Simulation summary

rocksalt scandium mononitride ((111) in-plane biaxial strain of +2%) was studied in PBE, where its frequency of the lowest Γ-point optical mode (negative values denote imaginary frequencies) equals 243.2 1/cm.